Computed values

HISS gives the (11-20) surface of ordered Hf0.5Ti0.5Pd2Al in P-6m2, No. 187 (10.6 Å thick) (remark: doubtful: it includes the strain energy of another functional's geometry) a surface energy of 1.95 J/m2.
r²SCAN+SOC predicts that the (100) surface of FrNaH2 (francium sodium hydride) in P4/nmm, No. 129 (9.0 Å thick) has a surface energy of 0.24 J/m2.
HSE06 hybrid DFT predicts that the (010) surface of Hf3Pt2PdZnIn2 in Amm2, No. 38 (19.3 Å thick) (remark: doubtful: it includes the strain energy of another functional's geometry) has a surface energy of 1.87 J/m2.
PET-OMat-S (machine-learned potential) predicts that the (100) surface of ScGe2 (scandium germanide) in Cmcm, No. 63 (3.9 Å thick) has a surface energy of 1.18 J/m2.
r2SCAN meta-GGA gives the (100) surface of LuCo2Ge2 (lutetium cobalt germanide) in I4/mmm, No. 139 (5.8 Å thick) a surface energy of 2.07 J/m2.
DFT-LDA predicts that the (110) surface of intermetallic Hf2ZrNi in P4/mmm, No. 123 (11.2 Å thick) (remark: doubtful: it includes the strain energy of another functional's geometry) has a surface energy of 1.89 J/m2.
DFT (PBEsol) predicts that the (100) surface of NaBGeO4 in I-4, No. 82 (12.1 Å thick) has a surface energy of 1.42 J/m2.
rMS-RPBEl predicts that the (11-20) surface of AgGaTe2 (silver gallium telluride) in R3m, No. 160 (11.1 Å thick) (remark: doubtful: it includes the strain energy of another functional's geometry) has a surface energy of 0.05 J/m2.
BEEF-vdW gives the (110) surface of Au5Ga2Ge2 (gold gallium germanide) in C2/m, No. 12 (10.5 Å thick) (remark: doubtful: it includes the strain energy of another functional's geometry) a surface energy of 0.54 J/m2.
PBEsol+SOC gives the (100) surface of intermetallic U2Ru2Sn in P4/mbm, No. 127 (11.2 Å thick) (remark: doubtful: it includes the strain energy of another functional's geometry) a surface energy of 1.86 J/m2.
MEAM (force field) predicts that the (110) surface of intermetallic MoPd8 in I4/mmm, No. 139 (11.6 Å thick) has a surface energy of 1.62 J/m2.
r2SCAN meta-GGA predicts that the (11-20) surface of KScSeTe in R3m, No. 160 (4.1 Å thick) has a surface energy of 0.30 J/m2.
SG4 gives the (100) surface of Cs2CuBrCl6 in I4/mmm, No. 139 (3.7 Å thick) (remark: doubtful: it includes the strain energy of another functional's geometry) a surface energy of 0.09 J/m2.
HISS+SOC gives the (001) surface of BaTiO3 (barium titanium oxide) in C2/m, No. 12 (12.1 Å thick) (remark: doubtful: it includes the strain energy of another functional's geometry) a surface energy of 0.69 J/m2.
HISS predicts that the (010) surface of ordered W0.5Mo0.5GeSi in Amm2, No. 38 (9.2 Å thick) (remark: doubtful: it includes the strain energy of another functional's geometry) has a surface energy of 2.41 J/m2.
DFT (PBEsol) gives the (11-20) surface of intermetallic SrPtZn in P63/mmc, No. 194 (6.5 Å thick) a surface energy of 1.00 J/m2.
r2SCAN meta-GGA gives the (010) surface of MnCoB2 (manganese cobalt boride) in Pmc21, No. 26 (7.9 Å thick) a surface energy of 2.08 J/m2.
DFT-LDA gives the (110) surface of Sc2FeAg in P4/mmm (8.8 Å film) (remark: doubtful) a surface energy of 1.71 J/m2.
DFT (PBEsol) gives the (11-20) surface of K6O2Se in P-31m, No. 162 (6.9 Å thick) a surface energy of 0.23 J/m2.
HSE06 hybrid DFT gives the (110) surface of intermetallic FeCo2Pt5Ni2 in P2/m, No. 10 (9.2 Å thick) (remark: doubtful: it includes the strain energy of another functional's geometry) a surface energy of 1.95 J/m2.
optB86b-vdW predicts that the (100) surface of intermetallic Pt5Sn in Cmmm, No. 65 (10.0 Å thick) (remark: doubtful: it includes the strain energy of another functional's geometry) has a surface energy of 1.82 J/m2.
DFT (PBEsol) predicts that the (110) surface of Pb3Sn2S4Se in I4mm, No. 107 (11.7 Å thick) has a surface energy of 0.21 J/m2.
r²SCAN+SOC predicts that the (110) surface of Ca3AgIn2 in P4/mmm (7.8 Å film) (remark: doubtful: it includes the strain energy of another functional's geometry) has a surface energy of 0.69 J/m2.
EAM (force field) gives the (11-20) surface of CoPt2Ni in R-3m (4.0 Å film) a surface energy of 2.74 J/m2.